crystal & case & functional & remark & ⁶⁷Zn NQCC (C_Q) [MHz] \\
\hline
amorphous InGaZnO$_{4}$ (a-InGaZnO$_{4}$) & Zn atom (bonded to 4 O; 3.92 Å from the defect) at an O vacancy holding one H (charge -1; as H on metal; the missing O was bonded to 1 In, 1 Ga and 1 Zn; nearest metals Zn at 2.0 Å, In at 2.1 Å, Ga at 2.2 Å, Ga at 2.6 Å and Ga at 2.9 Å) & LAK on r2SCAN geometries & such values missed their lab check; a learned potential made the glass; it may ionize in a larger cell; metals trap two of the electrons, and in HSE06 such forms are almost never as stable as charge +1 & -20.5 \\